DFT results

crystal  space group  case  method  result
Mo3SnTe8  -  isolated sheet  r2SCAN  N(E) within ~0.2 eV of EF 0.385 states/eV per atom
AlB2-type VB2  P6/mmm  -1% biaxial strain in the (0001) plane  PBE  N(E) within ~0.2 eV of EF 0.417 states/eV per atom; mean Fermi speed 4.845 10⁵ m/s; strain energy 3.705 meV atom⁻¹; direction-averaged in-plane stress σip (positive for tension) -7.598 GPa
orthorhombic MoW  #35  -  LDA  N(E) within ~0.2 eV of EF 0.532 states/eV per atom
rhombohedral Li5Sb  #155  +1.6% biaxial strain parallel to (0001)  r2SCAN  N(E) within ~0.2 eV of EF 0.366 states/eV per atom